Formula	Case	Theory	Remark	Mean bond length from Mn to oxo [Å]	Mean bond length from Mn to hydroxide [Å]	Mean number of hydrogen bonds donated to the outer waters	Mean number of hydrogen bonds accepted from the outer waters
[MnO3(OH)]- in aqueous media	tetrahedral, doublet	B3LYP-D4/C-PCM with 12 explicit outer waters	a relaxation didn't converge	1.609	1.756	1	5